Crystal; Space group; System; Functional; Result; experimental value
r-boron nitride; R3m; +2% (0001) biaxial strain; LDA; "energy relative to the unstrained cell 22.33 meV/atom; mean in-plane stress, positive in tension 21.32 GPa"; -
orthorhombic SiGe3S4Se4; Imm2; -; HSE06+D3(BJ); calculated band gap 2.19 eV; -
tetragonal zirconium(IV) oxide; -; -; HSE; calculated smallest direct gap 5.796 eV; ZrO2 (tetragonal, P42/nmc): smallest direct gap = 5.87 eV (film, nanostructure, 5 nm layers in Al2O3 nanolaminate, Al2O3 absorption subtracted, optical transmission and reflection)
orthorhombic gold copper antimonide (AuCuSb2); Amm2; -; r²SCAN; phonon-limited resistivity at 300 K 14.4 μΩ cm; -